Simulation summary

* clean Cu(100) surface, tricarbonyl(trimethylenemethane)ruthenium adsorbed on a full inhibitor layer of aniline (bound by aniline → C6H6N* + ½ H2; 3.9 per nm²), 1.01 nm² cell: r2SCAN+rVV10 shortest distance from the molecule's O to an inhibitor's C 2.98 Å, Δz of the precursor's Ru from the undisturbed layer's top heavy atom, positive above it 1.7 Å, Q_Bader(adsorbate) -0.04 e